Calculated properties

NaLi$_2$Rh$_3$S$_6$ [R$\bar{3}$, rhombohedral], +1.6% uniaxial strain along [0001] | mTASK | hole mass (harmonic mean over directions): 1.248 m_e
HfRu$_3$C [Pm$\bar{3}$m, cubic], +1.6% biaxial strain in the (110) plane | hybrid DFT (HSE06) | calculated band gap: 0.0 eV
AuGa$_4$Sb [R$\bar{3}$m, rhombohedral], on the lattice of AuSn4Sb | optB88-vdW | density of states within about 0.2 eV of the Fermi level: 0.481 states/eV per atom
Hf$_3$Zr$_3$VBi$_2$ [P$\bar{6}$2m, hexagonal] | DFT (r2SCAN) | density of states within about 0.2 eV of the Fermi level: 0.792 states/eV per atom
FeCo$_3$Ru$_4$Ni$_6$ [Pm, monoclinic] | r²SCAN+rVV10 | net moment: 0.9 μB/atom
NiSiP$_2$ [Ima2, orthorhombic] | DFT (r2SCAN) | energy of formation: -0.3 eV/atom
NaAgI$_6$ [P$\bar{1}$, triclinic], -0.75% biaxial strain in the (001) plane | DFT (PBEsol) (remark: doubtful) | hole mass (harmonic mean over directions): 0.253 m_e
RbIBr$_6$ [P$\bar{1}$, triclinic] | MGGAC (remark: doubtful) | mean electron mass: 1.09 m_e
Cs$_2$MgSnSe$_4$ [I$\bar{4}$2m, tetragonal], on the lattice of Cs2MgSnTe4 | hybrid DFT (HSE06) | calculated smallest direct gap: 2.571 eV
MgRuGa [Amm2, orthorhombic] | hybrid DFT (HSE06) | volume: 15 Å³/atom
Bi$_2$AlS$_4$I [C2/m, monoclinic] | DFT-LDA | volume: 24 Å³/atom
NiPt [P2/m, monoclinic], +3% uniaxial strain along [001] | DFT (PBEsol) | longest distance from Pt to its first shell of neighbours: 2.795 Å | mean transverse strain: -0.863 %
Ba$_2$GaNbO$_6$ [P4/mmm, tetragonal], -2.4% uniaxial strain along [100] | DFT (PBEsol) | volume: 13 Å³/atom
Fe$_5$Co$_6$Ga [Immm, orthorhombic] | MACE-MPA-0 (machine-learned potential) | energy of formation: -0.1 eV/atom
LuCoGa$_5$ [P4/mmm, tetragonal] | DFT-LDA (remark: doubtful: it includes the strain energy of another functional's geometry) | energy of formation: -0.5 eV/atom
GaAl$_3$AsSb$_3$ [P3m1, trigonal], -1% biaxial strain in the (10-10) plane | DFT (r2SCAN) (remark: doubtful: the k-mesh, or the interpolation on it, may be too coarse) | density of states within about 0.2 eV of the Fermi level: 0.020 states/eV per atom
Pb2SnSSe2 [P-3m1] | DFT-LDA (remark: doubtful: it includes the strain energy of another functional's geometry) | energy of formation: -0.5 eV/atom
Nb$_{10}$Mo [C2/m, monoclinic], at 2 GPa | DFT (PBEsol) | density of states within about 0.4 eV of the Fermi level: 1.259 states/eV per atom
ZnSnO$_2$ [Pmmn, orthorhombic] | DFT (PBEsol) (remark: doubtful) | hole mass (harmonic mean over directions): 0.744 m_e
C$_{14}$H$_{18}$Br$_2$N$_2$Pd [P$\bar{1}$, triclinic], at 6 GPa | rVV10 (remark: doubtful) | hole mass (harmonic mean over directions): 3.717 m_e
Ba2TlSbO6 [Fm-3m], -1.5% biaxial strain in the (001) plane | r²SCANh | calculated smallest direct gap: 1.233 eV
KLiNb$_2$Se$_6$ [R3, rhombohedral] | DFT (PBEsol) | elastic constant C33: 22.64 GPa | elastic constant C44: 1.83 GPa | Poisson's ratio (Hill average): 0.323
manganese aluminum [Pm$\bar{3}$m, cubic], +1.5% uniaxial strain along [111], other dimensions held | WC | net moment: 0.9 μB/atom
Fe2Pd3Ni3 [Pm], -1.5% biaxial strain in the (001) plane | DFT (PBEsol) | net moment: 1.0 μB/atom